Relaxed structures from a DFT study of Sn on Se's site in Ge4Se3S (P-1)

They can include metastable forms and reference structures, such as a clean host or a free molecule. Learned potentials proposed many of the starting structures, and made any amorphous part.

A periodic cell (Ge32S8Se23Sn, charge -1, net moment 1 μB), relaxed in HSE06:
64
Lattice="-11.7588 0.0165 -0.0215 3.5389 -2.9523 -10.8487 -3.7098 -11.5476 0.0072" pbc="T T T"
Ge -11.826 -13.371 -9.714
Ge -5.884 -13.486 -9.453
Ge -3.424 -10.595 -9.464
Ge -9.283 -10.537 -9.451
Ge -1.07 -7.679 -9.496
Ge -6.949 -7.587 -9.496
Ge 1.305 -4.816 -9.476
Se -2.557 -13.815 -9.375
Se -0.074 -10.851 -9.373
Ge -4.58 -4.744 -9.369
Se -5.926 -10.941 -9.203
Se -3.56 -8.072 -9.206
Se -9.442 -8.007 -9.24
Se -1.206 -5.143 -9.233
Se -8.379 -13.782 -9.078
Se -7.08 -5.089 -9.077
S -2.888 -11.024 -7.107
S -8.847 -10.825 -7.069
S -10.082 -5.138 -7.108
Sn -7.707 -2.128 -7.062
Se -6.51 -7.991 -7.005
Se -0.658 -8.048 -7.017
S -4.064 -5.165 -7.036
Se -1.673 -2.252 -6.988
Ge -2.768 -13.412 -6.876
Ge -12.276 -10.702 -6.912
Ge -9.957 -7.519 -6.756
Ge -6.482 -10.509 -6.733
Ge -3.997 -7.564 -6.709
Ge -1.666 -4.78 -6.731
Ge -8.815 -13.197 -6.569
Ge -7.741 -4.773 -6.582
Ge -4.305 -9.78 -4.172
Ge -7.908 -6.943 -4.217
Ge -5.433 -3.956 -4.172
Ge -3.087 -1.172 -4.225
Ge -10.243 -9.721 -4.118
Ge -2.012 -6.952 -4.143
Ge 0.408 -3.946 -4.085
Ge -9.017 -1.134 -4.125
Se -5.394 -6.491 -3.874
Se -10.203 -12.26 -3.802
Se -4.248 -12.289 -3.806
S -7.866 -9.388 -3.815
S -1.953 -9.353 -3.753
Se -11.268 -6.477 -3.829
S -3.055 -3.574 -3.817
S -8.968 -3.539 -3.776
Se -4.904 -9.363 -1.713
Se -8.346 -6.438 -1.664
Se -2.486 -6.45 -1.662
Se -5.969 -3.591 -1.674
Se -3.554 -0.694 -1.663
Se -10.755 -9.347 -1.623
Se -11.857 -3.557 -1.624
Se -9.439 -0.651 -1.608
Ge -7.419 -9.717 -1.457
Ge -13.287 -9.672 -1.394
Ge -4.988 -6.843 -1.374
Ge -8.478 -3.922 -1.415
Ge -2.62 -3.912 -1.441
Ge -10.824 -6.821 -1.326
Ge -6.033 -1.067 -1.312
Ge -0.173 -1.019 -1.3

A periodic cell (Ge32S8Se23Sn, charge -2), relaxed in HSE06 with forces of up to 0.11 eV/Å left:
64
Lattice="-11.7588 0.0165 -0.0215 3.5389 -2.9523 -10.8487 -3.7098 -11.5476 0.0072" pbc="T T T"
Ge -11.766 -13.404 -9.595
Ge -5.827 -13.503 -9.489
Ge -3.403 -10.591 -9.46
Ge -1.079 -7.671 -9.496
Ge -6.958 -7.624 -9.539
Ge 1.299 -4.802 -9.478
Ge -4.602 -4.734 -9.462
Ge -9.289 -10.537 -9.443
Se -2.519 -13.813 -9.327
Se -0.061 -10.868 -9.302
Se -5.899 -10.963 -9.22
Se -3.563 -8.067 -9.198
Se -9.451 -8.007 -9.235
Se -7.098 -5.129 -9.153
Se -1.22 -5.138 -9.228
Se -8.33 -13.771 -9.148
S -2.901 -11.015 -7.106
S -8.817 -10.857 -7.074
S -10.063 -5.14 -7.109
S -4.093 -5.144 -7.083
Se -6.511 -8.01 -7.04
Se -0.663 -8.028 -7.011
Se -1.669 -2.251 -7.003
Sn -7.616 -2.188 -6.97
Ge -12.293 -10.644 -6.85
Ge 0.893 -1.869 -6.843
Ge -8.712 -13.253 -6.653
Ge -6.461 -10.525 -6.749
Ge -9.949 -7.506 -6.746
Ge -4.018 -7.536 -6.707
Ge -7.679 -4.844 -6.665
Ge -1.703 -4.783 -6.737
Ge -8.845 -1.307 -4.641
Ge -7.928 -6.905 -4.192
Ge -6.849 -12.635 -4.142
Ge -10.219 -9.752 -4.113
Ge -4.338 -9.758 -4.114
Ge -2.052 -6.972 -4.107
Ge -11.322 -3.962 -4.117
Ge -5.468 -3.897 -4.124
Se -5.417 -6.449 -3.858
Se -10.132 -12.276 -3.824
S -7.844 -9.345 -3.802
Se -11.3 -6.512 -3.822
S -8.942 -3.652 -3.85
S -3.093 -3.507 -3.786
Se -4.32 -12.252 -3.747
S -1.997 -9.336 -3.693
Se -4.919 -9.321 -1.661
Se -10.74 -9.383 -1.626
Se -8.36 -6.424 -1.642
Se -2.508 -6.412 -1.639
Se -11.851 -3.558 -1.643
Se -6.013 -3.559 -1.639
Se -9.464 -0.658 -1.579
Se -3.613 -0.64 -1.599
Ge -8.535 -3.881 -1.471
Ge -7.441 -9.664 -1.432
Ge -5.005 -6.807 -1.361
Ge -2.611 -3.881 -1.433
Ge -13.286 -9.753 -1.307
Ge -10.829 -6.861 -1.321
Ge -6.112 -1.019 -1.325
Ge -0.133 -1.01 -1.234

A periodic cell (Ge32S8Se23Sn, charge +4), relaxed in DD-RSH-CAM with forces of up to 0.12 eV/Å left:
64
Lattice="-11.7588 0.0165 -0.0215 3.5389 -2.9523 -10.8487 -3.7098 -11.5476 0.0072" pbc="T T T"
Ge -0.326 -13.244 -10.175
Ge -5.989 -13.289 -9.766
Ge -7.017 -7.632 -9.697
Ge -9.314 -10.633 -9.52
Ge -3.448 -10.518 -9.455
Ge -1.07 -7.641 -9.494
Ge -4.509 -4.797 -9.48
Ge 1.372 -4.79 -9.412
Se -8.476 -13.791 -9.337
Se -5.995 -10.764 -9.299
Se -9.482 -8.097 -9.278
Se -7.061 -5.068 -9.341
Se -0.082 -10.927 -9.187
Se -3.583 -7.987 -9.241
Se -1.137 -5.106 -9.168
Se -2.57 -13.811 -9.133
Se -1.925 -2.108 -7.15
S -8.722 -10.974 -7.099
Se -6.582 -7.842 -7.128
S -9.866 -5.303 -7.07
S -4.102 -5.103 -7.092
S -3.064 -10.826 -7.042
Se -0.708 -8.014 -6.989
Ge -8.247 -13.26 -6.907
Ge -7.532 -5.366 -6.92
Ge -6.409 -10.452 -6.795
Ge -9.95 -7.711 -6.761
Ge -4.018 -7.488 -6.757
Ge -0.678 -10.541 -6.693
Ge -1.761 -4.684 -6.722
Ge -3.036 -13.173 -6.633
Sn -6.864 -2.884 -5.65
Ge -11.29 -4.018 -4.271
Ge -4.342 -9.758 -4.185
Ge -10.25 -9.612 -4.171
Ge -2.008 -6.963 -4.17
Ge -7.934 -6.878 -4.096
Ge -3.161 -1.137 -4.107
Ge -12.881 -12.557 -4.014
Se -4.34 -12.295 -3.877
Se -11.231 -6.54 -3.885
Se -10.326 -12.218 -3.811
S -1.978 -9.396 -3.83
S -7.873 -9.278 -3.798
Se -5.358 -6.512 -3.773
Ge -5.287 -4.086 -3.812
S -3.05 -3.569 -3.758
S -8.905 -3.452 -3.795
Se -11.793 -3.609 -1.742
Se -3.605 -0.637 -1.66
Se -10.801 -9.349 -1.645
Se -4.94 -9.325 -1.61
Se -2.418 -6.497 -1.638
Se -8.359 -6.423 -1.634
Se -9.526 -0.643 -1.57
Ge -13.333 -9.638 -1.473
Se -5.944 -3.568 -1.518
Ge -7.499 -9.644 -1.419
Ge -8.484 -3.903 -1.379
Ge -0.246 -1.121 -1.365
Ge -10.877 -6.799 -1.349
Ge -2.511 -3.984 -1.319
Ge -6.082 -1.021 -1.316
Ge -4.905 -6.79 -1.208

A periodic cell (Ge32S8Se23Sn, charge +3, net moment 1 μB), relaxed in DD-RSH-CAM:
64
Lattice="-11.7588 0.0165 -0.0215 3.5389 -2.9523 -10.8487 -3.7098 -11.5476 0.0072" pbc="T T T"
Ge -0.286 -13.241 -10.273
Ge -7.032 -7.569 -9.682
Ge -5.892 -13.354 -9.619
Ge -9.362 -10.566 -9.529
Ge -1.09 -7.702 -9.512
Ge -3.481 -10.536 -9.428
Ge -4.496 -4.755 -9.433
Ge 1.403 -4.837 -9.449
Se -8.391 -13.751 -9.257
Se -9.516 -8.025 -9.299
Se -7.051 -5.012 -9.286
Se -2.52 -13.839 -9.249
Se -0.119 -10.927 -9.236
Se -6.014 -10.828 -9.224
Se -3.606 -8.005 -9.226
Se -1.114 -5.174 -9.209
S -3.051 -10.921 -7.052
S -8.913 -10.815 -7.109
Se -6.596 -7.826 -7.12
S -9.896 -5.269 -7.081
S -4.052 -5.095 -7.067
Se -1.685 -2.211 -7.081
Se -0.712 -8.06 -7.002
Ge -2.885 -13.318 -6.754
Ge -8.24 -13.072 -6.845
Ge -9.956 -7.69 -6.773
Ge -7.56 -5.299 -6.842
Ge -0.676 -10.598 -6.73
Ge -6.568 -10.43 -6.749
Ge -4.034 -7.486 -6.745
Ge -1.656 -4.753 -6.75
Sn -6.797 -2.717 -5.786
Ge -4.304 -9.8 -4.212
Ge -10.275 -9.616 -4.179
Ge -2.015 -6.976 -4.184
Ge -11.304 -4.005 -4.208
Ge -7.979 -6.859 -4.091
Ge -3.12 -1.134 -4.126
Ge -12.889 -12.601 -4.015
Se -11.253 -6.544 -3.867
Ge -5.322 -4.041 -3.872
Se -4.299 -12.324 -3.849
Se -10.337 -12.233 -3.799
S -1.958 -9.406 -3.825
S -7.899 -9.261 -3.804
Se -5.407 -6.48 -3.809
S -3.063 -3.561 -3.767
S -8.958 -3.491 -3.754
Se -10.784 -9.372 -1.654
Se -4.952 -9.309 -1.66
Se -11.844 -3.611 -1.691
Se -3.582 -0.643 -1.654
Se -2.443 -6.498 -1.649
Se -8.375 -6.427 -1.616
Se -5.98 -3.558 -1.563
Ge -13.304 -9.671 -1.464
Se -9.494 -0.669 -1.547
Ge -7.512 -9.657 -1.417
Ge -8.534 -3.896 -1.378
Ge -10.881 -6.83 -1.332
Ge -2.573 -3.985 -1.33
Ge -0.221 -1.114 -1.339
Ge -6.053 -1.023 -1.294
Ge -4.93 -6.771 -1.244

A periodic cell (Ge32S8Se23Sn, charge +2), relaxed in DD-RSH-CAM:
64
Lattice="-11.7588 0.0165 -0.0215 3.5389 -2.9523 -10.8487 -3.7098 -11.5476 0.0072" pbc="T T T"
Ge -0.405 -13.412 -10.384
Ge -6.973 -7.763 -9.592
Ge -1.114 -7.73 -9.505
Ge -4.561 -4.795 -9.481
Ge 1.301 -4.843 -9.537
Ge -6.076 -13.402 -9.426
Ge -3.474 -10.559 -9.415
Se -7.055 -5.232 -9.411
Se -2.657 -13.854 -9.323
Ge -9.235 -10.677 -9.252
Se -9.482 -8.123 -9.25
Se -1.195 -5.191 -9.254
Se -8.645 -13.845 -9.224
Se -6.006 -10.889 -9.196
Se -3.613 -8.033 -9.227
Se -11.711 -11.266 -8.835
Sn -7.17 -2.052 -7.548
S -9.965 -5.165 -7.176
Se -6.542 -7.885 -7.058
S -4.104 -5.129 -7.093
S -3.086 -10.898 -7.006
Se -0.681 -7.958 -6.991
Ge -7.648 -4.801 -6.981
Se -1.785 -2.198 -6.972
Ge -2.956 -13.321 -6.762
S -8.767 -10.699 -6.849
Ge -9.892 -7.58 -6.761
Ge -6.408 -10.399 -6.674
Ge -4.03 -7.506 -6.733
Ge -1.734 -4.759 -6.736
Ge -0.784 -10.413 -6.37
Ge -8.923 -12.874 -5.852
Ge -4.245 -9.836 -4.267
Ge -2.022 -6.907 -4.155
Ge -11.272 -3.978 -4.2
Ge -5.376 -3.951 -4.153
Ge -10.266 -9.61 -4.088
Ge -7.94 -6.897 -4.145
Ge -9.019 -1.164 -4.146
Ge -2.966 -1.189 -4.142
Se -4.093 -12.348 -3.886
Se -5.402 -6.501 -3.855
S -8.887 -3.558 -3.856
S -1.921 -9.36 -3.842
S -7.892 -9.311 -3.77
Se -11.259 -6.509 -3.843
S -2.993 -3.591 -3.826
Se -10.219 -12.175 -3.746
Se -4.952 -9.316 -1.699
Se -11.795 -3.629 -1.696
Se -9.33 -0.714 -1.665
Se -10.774 -9.347 -1.587
Se -8.352 -6.454 -1.64
Se -2.472 -6.48 -1.639
Se -5.896 -3.645 -1.649
Se -3.473 -0.695 -1.623
Ge -13.258 -9.737 -1.457
Ge -8.45 -3.919 -1.456
Ge -7.488 -9.711 -1.396
Ge -4.982 -6.745 -1.355
Ge -2.575 -3.933 -1.438
Ge -0.045 -1.151 -1.395
Ge -10.857 -6.796 -1.316
Ge -5.901 -1.173 -1.138

A periodic cell (Ge32S8Se23Sn, charge +1, net moment 1 μB), relaxed in DD-RSH-CAM:
64
Lattice="-11.7588 0.0165 -0.0215 3.5389 -2.9523 -10.8487 -3.7098 -11.5476 0.0072" pbc="T T T"
Ge -0.226 -13.358 -9.956
Ge -5.908 -13.441 -9.46
Ge -9.267 -10.581 -9.466
Ge -3.452 -10.573 -9.494
Ge -1.076 -7.725 -9.512
Ge -6.95 -7.593 -9.528
Ge 1.319 -4.882 -9.5
Se -2.626 -13.857 -9.397
Se -0.086 -10.875 -9.379
Ge -4.539 -4.747 -9.362
Se -5.956 -10.909 -9.194
Se -3.567 -8.064 -9.202
Se -9.44 -8.043 -9.244
Se -1.175 -5.196 -9.202
Se -7.06 -5.065 -9.11
Se -8.407 -13.78 -9.049
Sn -7.619 -2.139 -7.251
S -2.94 -11.01 -7.117
S -8.848 -10.813 -7.057
S -10.063 -5.215 -7.105
Se -0.643 -8.135 -6.997
Se -6.521 -7.948 -7.029
S -4.047 -5.157 -7.019
Se -1.641 -2.228 -6.976
Ge -2.8 -13.395 -6.91
Ge -0.579 -10.697 -6.908
Ge -6.48 -10.463 -6.701
Ge -9.912 -7.625 -6.737
Ge -4.004 -7.559 -6.688
Ge -1.659 -4.782 -6.694
Ge -7.784 -4.821 -6.644
Ge -8.776 -13.157 -6.504
Ge -4.275 -9.781 -4.156
Ge -7.914 -6.896 -4.169
Ge -5.405 -3.936 -4.164
Ge -3.047 -1.163 -4.185
Ge -10.262 -9.691 -4.118
Ge -1.991 -6.958 -4.144
Ge -11.327 -3.936 -4.121
Ge -9.036 -1.099 -4.048
Se -5.389 -6.491 -3.878
Se -4.203 -12.304 -3.811
Se -10.197 -12.243 -3.834
S -1.919 -9.373 -3.754
S -7.878 -9.321 -3.835
Se -11.244 -6.483 -3.829
S -3.02 -3.569 -3.815
S -8.941 -3.517 -3.799
Se -4.91 -9.336 -1.688
Se -2.467 -6.456 -1.659
Se -8.335 -6.434 -1.656
Se -5.94 -3.582 -1.664
Se -3.531 -0.674 -1.66
Se -10.75 -9.349 -1.601
Se -11.831 -3.58 -1.621
Se -9.392 -0.676 -1.561
Ge -7.442 -9.685 -1.466
Ge -13.263 -9.683 -1.404
Ge -4.98 -6.793 -1.374
Ge -8.459 -3.901 -1.428
Ge -2.607 -3.917 -1.437
Ge -10.828 -6.81 -1.317
Ge -6.018 -1.06 -1.335
Ge -0.132 -1.068 -1.319

A periodic cell (Ge32S8Se23Sn), relaxed in DD-RSH-CAM:
64
Lattice="-11.7588 0.0165 -0.0215 3.5389 -2.9523 -10.8487 -3.7098 -11.5476 0.0072" pbc="T T T"
Ge -11.922 -13.315 -9.837
Ge -5.907 -13.461 -9.452
Ge -3.465 -10.567 -9.514
Ge -9.277 -10.549 -9.467
Ge -1.078 -7.701 -9.514
Ge -6.945 -7.558 -9.481
Ge 1.324 -4.856 -9.481
Se -2.611 -13.828 -9.435
Se -0.106 -10.824 -9.444
Ge -4.555 -4.745 -9.343
Se -5.965 -10.924 -9.194
Se -3.573 -8.056 -9.201
Se -9.437 -8.015 -9.234
Se -1.182 -5.168 -9.208
Se -8.395 -13.783 -9.032
Se -7.058 -5.042 -9.029
Sn -7.655 -2.187 -7.197
S -2.921 -11.012 -7.146
S -8.879 -10.799 -7.061
S -10.091 -5.162 -7.098
Ge -2.78 -13.393 -6.96
Ge -12.307 -10.702 -7.004
Se -0.653 -8.124 -7.006
Se -6.519 -7.969 -6.991
S -4.035 -5.159 -7.007
Se -1.63 -2.229 -6.969
Ge -6.506 -10.486 -6.705
Ge -9.938 -7.554 -6.733
Ge -3.997 -7.565 -6.68
Ge -1.642 -4.782 -6.696
Ge -8.815 -13.15 -6.494
Ge -7.773 -4.8 -6.51
Ge -4.286 -9.787 -4.19
Ge -7.921 -6.953 -4.194
Ge -5.418 -3.958 -4.176
Ge -3.054 -1.178 -4.206
Ge -10.256 -9.715 -4.117
Ge -2.002 -6.953 -4.148
Ge 0.407 -3.945 -4.075
Ge -9.042 -1.108 -4.045
Se -5.395 -6.498 -3.887
Se -10.208 -12.26 -3.807
Se -4.206 -12.307 -3.812
S -7.878 -9.399 -3.82
S -1.937 -9.363 -3.762
Se -11.256 -6.475 -3.826
S -3.034 -3.582 -3.818
S -8.963 -3.525 -3.774
Se -4.915 -9.361 -1.734
Se -2.477 -6.458 -1.664
Se -5.953 -3.599 -1.671
Se -3.528 -0.709 -1.656
Se -10.76 -9.347 -1.607
Se -8.339 -6.443 -1.644
Se -11.843 -3.563 -1.6
Se -9.411 -0.656 -1.563
Ge -7.428 -9.723 -1.463
Ge -13.285 -9.659 -1.403
Ge -4.991 -6.832 -1.384
Ge -8.469 -3.919 -1.409
Ge -2.615 -3.918 -1.435
Ge -10.828 -6.814 -1.313
Ge -6.012 -1.079 -1.313
Ge -0.156 -1.031 -1.303

A periodic cell (Ge32S8Se23Sn, charge -1, net moment 1 μB), relaxed in DD-RSH-CAM:
64
Lattice="-11.7588 0.0165 -0.0215 3.5389 -2.9523 -10.8487 -3.7098 -11.5476 0.0072" pbc="T T T"
Ge -11.829 -13.372 -9.737
Ge -5.884 -13.487 -9.464
Ge -3.421 -10.598 -9.468
Ge -9.28 -10.541 -9.455
Ge -1.071 -7.68 -9.507
Ge -6.95 -7.588 -9.507
Ge 1.307 -4.819 -9.482
Se -2.563 -13.814 -9.376
Se -0.077 -10.848 -9.376
Ge -4.577 -4.746 -9.373
Se -5.927 -10.941 -9.204
Se -3.564 -8.073 -9.204
Se -9.445 -8.008 -9.239
Se -1.208 -5.141 -9.234
Se -8.382 -13.78 -9.077
Se -7.081 -5.087 -9.075
S -2.889 -11.024 -7.102
S -8.845 -10.824 -7.063
S -10.085 -5.139 -7.103
Sn -7.716 -2.121 -7.065
Se -6.513 -7.986 -7.005
Se -0.664 -8.047 -7.017
S -4.065 -5.162 -7.031
Se -1.675 -2.248 -6.987
Ge -2.767 -13.411 -6.866
Ge -12.276 -10.702 -6.904
Ge -6.48 -10.506 -6.723
Ge -3.996 -7.562 -6.696
Ge -9.959 -7.52 -6.745
Ge -1.667 -4.78 -6.722
Ge -8.812 -13.195 -6.557
Ge -7.743 -4.778 -6.572
Ge -4.303 -9.781 -4.182
Ge -2.011 -6.954 -4.154
Ge -7.909 -6.947 -4.23
Ge -5.431 -3.956 -4.18
Ge -3.086 -1.172 -4.238
Ge -10.242 -9.721 -4.127
Ge 0.407 -3.945 -4.092
Ge -9.02 -1.135 -4.134
Se -5.392 -6.494 -3.873
Se -10.201 -12.263 -3.801
Se -4.243 -12.293 -3.805
S -7.864 -9.393 -3.819
S -1.951 -9.355 -3.756
Se -11.265 -6.48 -3.83
S -3.052 -3.574 -3.821
S -8.967 -3.541 -3.78
Se -4.904 -9.364 -1.714
Se -8.342 -6.437 -1.665
Se -2.483 -6.449 -1.663
Se -5.967 -3.592 -1.672
Se -3.551 -0.696 -1.662
Se -10.753 -9.348 -1.62
Se -11.853 -3.558 -1.62
Se -9.435 -0.651 -1.606
Ge -7.422 -9.716 -1.453
Ge -13.29 -9.669 -1.39
Ge -4.987 -6.842 -1.363
Ge -8.481 -3.919 -1.411
Ge -2.621 -3.909 -1.438
Ge -10.823 -6.82 -1.316
Ge -6.032 -1.065 -1.302
Ge -0.171 -1.017 -1.29

A periodic cell (Ge32S8Se23Sn, charge -2), relaxed in DD-RSH-CAM with forces of up to 0.10 eV/Å left:
64
Lattice="-11.7588 0.0165 -0.0215 3.5389 -2.9523 -10.8487 -3.7098 -11.5476 0.0072" pbc="T T T"
Ge -11.769 -13.404 -9.628
Ge -6.96 -7.627 -9.552
Ge -5.824 -13.505 -9.5
Ge -3.399 -10.594 -9.464
Ge -1.082 -7.672 -9.506
Ge 1.3 -4.805 -9.485
Ge -4.6 -4.736 -9.468
Ge -9.286 -10.541 -9.447
Se -2.523 -13.812 -9.327
Se -0.064 -10.866 -9.304
Se -5.9 -10.962 -9.221
Se -3.568 -8.067 -9.196
Se -9.455 -8.008 -9.234
Se -7.101 -5.129 -9.153
Se -1.222 -5.137 -9.227
Se -8.33 -13.769 -9.148
S -2.901 -11.016 -7.1
S -8.814 -10.855 -7.068
S -10.066 -5.141 -7.104
S -4.095 -5.14 -7.08
Se -6.512 -8.005 -7.041
Se -0.667 -8.027 -7.011
Sn -7.62 -2.181 -6.983
Se -1.669 -2.248 -7.003
Ge -12.294 -10.648 -6.839
Ge 0.897 -1.867 -6.831
Ge -6.457 -10.523 -6.74
Ge -9.952 -7.508 -6.735
Ge -4.017 -7.533 -6.695
Ge -7.682 -4.849 -6.658
Ge -1.703 -4.783 -6.726
Ge -8.705 -13.25 -6.645
Ge -8.857 -1.301 -4.628
Ge -6.852 -12.635 -4.155
Ge -7.929 -6.908 -4.206
Ge -10.218 -9.752 -4.122
Ge -4.337 -9.76 -4.124
Ge -2.052 -6.974 -4.117
Ge -11.322 -3.962 -4.125
Ge -5.466 -3.895 -4.131
Se -5.415 -6.451 -3.858
Se -10.134 -12.28 -3.82
S -7.841 -9.348 -3.808
Se -11.298 -6.516 -3.822
S -8.942 -3.65 -3.849
S -3.091 -3.506 -3.79
Se -4.318 -12.257 -3.745
S -1.996 -9.339 -3.695
Se -4.919 -9.321 -1.662
Se -10.737 -9.384 -1.625
Se -8.356 -6.424 -1.642
Se -2.505 -6.411 -1.64
Se -11.849 -3.56 -1.641
Se -6.012 -3.56 -1.636
Se -9.46 -0.661 -1.584
Se -3.609 -0.64 -1.598
Ge -8.537 -3.88 -1.464
Ge -7.445 -9.662 -1.428
Ge -5.005 -6.805 -1.35
Ge -2.614 -3.878 -1.43
Ge -13.286 -9.749 -1.303
Ge -10.826 -6.859 -1.31
Ge -6.109 -1.017 -1.312
Ge -0.134 -1.01 -1.225
